DFT-HSE06 run on InAlGa2P4 (Pmm2) finished: V/N = 21.6 Å³ per atom
DFT-PBEsol run on Y2ZnIn (P4/mmm, #123), -2.4% uniaxial strain along [001] finished: V/N = 23.5 Å³ per atom
PET-MAD-S 1.6+D3(BJ) (machine-learned potential) run on Ca4TeSeF4 (Cmmm) finished: V/N = 18.4 Å³ per atom
PET-OMat-S (machine-learned potential) run on BeZnSeTe (P3m1, #156), at 1 GPa finished: V/N = 22.8 Å³ per atom